Computed values

Crystal; Case; Functional; Remark; Result
Ni(CH2CHCH2)2/I-covered δ-Ni2Si(100) (b < a < c, Ni-terminated, 4.8 I/nm²); 1.05 nm² cell; RPBE//rev-vdW-DF2; "the same calculation in rev-vdW-DF2 missed its lab check on clean surfaces; close to its periodic image, so may depend on the cell's size"; adsorption energy E_ads (negative = bound) 1.23 eV
H-terminated Si0.5Ge0.5(100)-(2×1) (one H per dimer atom); "C atom (in C9H17N2Zr; bonded to H, 2 C and Zr; one of 5 alike) of the adsorbed product of the step Si-H* + ZrCp(NMe2)3 → Si-Zr(C5H5)(NMe2)2* + HNMe2, coverage 0.82 per nm²"; HSE06 ΔSCF on r²SCAN+rVV10 geometries; "not checked against measurements; one random arrangement of the alloy; the product may have lower forms"; C 1s BE shift referenced to C bonded to H, 2 C and Zr in gas-phase ZrCp(NMe2)3 -0.21 eV
dimerized Ge(100)-(2×1) with one OH at the same end of every dimer in the row and one H at the opposite end; etch step (*Ge)2(*GeH)Ge(OH) + HF(g) + HF(g) → (*Ge)2GeF(OH) + *GeH2 + HF(g) (HF breaking the Ge-Ge dimer bond, with a second HF as the proton's relay), at the Ge that starts bonded to O at 1.80, Ge at 2.44, Ge at 2.45 and Ge at 2.51 Å, whose 2.51 Å bond breaks, 1.28 nm² cell; transition-state theory on r²SCAN+rVV10; "this method missed its lab check on barriers; the relay never takes the proton"; "common logarithm of the rate coefficient in s⁻¹ for crossing the barrier from the adsorbed state at 25 °C -15.0; common logarithm of the rate coefficient in s⁻¹ for crossing the barrier from the adsorbed state at 250 °C -2.6; common logarithm of the rate coefficient in s⁻¹ for crossing the barrier from the adsorbed state at 600 °C 4.1"
Sn solute at the Ru(0001)∥bcc-Ta(110) CSL interface; one solute atom per 0.76 nm², matched at 6:5 surface cells, rotated by 19.5°, Ta strained by 0.2% and -1.8%; r²SCAN; "not checked against measurements; an idealized interface, with no sites tried inside the Ta; the conductor would break within itself first"; energy change on moving the solute from a substitutional site in bulk ruthenium to the tantalum fracture surface (negative if bound) -1.58 eV